Computed values

rev-vdW-DF2 run on surface decomposition of PH3* to PH2* + H* on the Si termination of NiSi2(111) finished: breaking P-H bond distance at the TS = 1.67 Å, magnitude of the TS imaginary frequency with the slab atoms held fixed = 927 cm-1, net Bader charge on the adsorbate in the activated complex = -0.27 e, zero-point vibrational energy correction to the forward reaction barrier = -0.12 eV
rev-vdW-DF2 run on the reaction PH* → H* + P* on Si-terminated MnP-type RhSi(011) (axes b < a < c) finished: breaking P-H bond distance at the TS = 1.97 Å, magnitude of the TS imaginary frequency with the slab atoms held fixed = 629 cm-1, net Bader charge on the adsorbate in the activated complex = -0.47 e, zero-point vibrational energy correction to the forward reaction barrier = -0.08 eV